Simulation summary

GGA-PBEsol predicts that GaBi (Pm-3m, no. 221) has a DOS within ~0.2 eV of E_F of 0.541 states/eV per atom.
mBJ gives SnSi5 (Imm2, no. 44) (-3% biaxial strain in the (001) plane) a calculated band gap of 0.49 eV.